Compound & System & Functional & Result \\
\hline
[La(SO$_4$)(H$_2$O)$_8$]⁺ in aqueous solution & capped square antiprismatic, singlet, ligand bound by 1 sulfuryl O; ligand, in any protonation state: sulfate & B3LYP-D4/C-PCM with no outer waters & length of the O–H bond to the most positive H atom 0.970 Å; E$_{ZPE}$ 545.1 kJ mol⁻¹; CN of La 9 \\
aqueous [Mn(C6H6O7)(H2O)3] & octahedral, sextet, ligand bound by 1 alcohol OH and 2 carboxyl O, protonated at carboxyl O and coordinated alcohol O; ligand, in any protonation state: citrate & B3LYP-D4/C-PCM with no outer waters & length of the O–H bond to the most positive H atom 0.971 Å; E$_{ZPE}$ 527.6 kJ mol⁻¹; CN of Mn 6 \\